DFT results

(112)[1-10] symmetric tilt GB of C11b WSi$_{2}$ with an interstitial C solute, Γ = 1/0.82 atoms/nm² by r²SCAN (remark: not checked against measurements) => segregation energy from an interstitial site in bulk WSi2 (negative if bound) (most stable site) -2.29 eV
interstitial hydrogen atom at the commensurate interface between tetragonal WSi$_{2}$(110) and the Ta-terminated (0001) surface of WC-type TaN, areal solute density 1/0.71 nm⁻², commensurate 4:9 surface cells, θ = 0.2°, ε(TaN) = 3.1%, 2.3% by r²SCAN (remark: not checked against measurements; an idealized interface, with no sites tried inside the TaN) => segregation energy from an interstitial site in bulk WSi2 (negative if bound) (most stable site) -1.48 eV
interstitial C at the coincidence interface of tetragonal WSi2(110) with Ti-terminated TiN(111), one solute atom per 0.71 nm², matched at 4:9 surface cells, rotated by 0.2°, TiN strained by 1.2% and 0.4% by RPBE (remark: not checked against measurements; an idealized interface, with no sites tried inside the TiN) => segregation energy from an interstitial site in bulk WSi2 (negative if bound) (most stable site) -3.39 eV
B interstitial at the coincidence-lattice interface between tetragonal WSi$_{2}$(110) and Si-terminated 3C-SiC(111), areal solute density 1/0.71 nm⁻², commensurate 4:9 surface cells, θ = 0.2°, ε(SiC) = -1.7%, -2.5% by PBEsol (remark: not checked against measurements; an idealized interface, with no sites tried inside the SiC) => segregation energy from an interstitial site in bulk WSi2 (negative if bound) (most stable site) -2.41 eV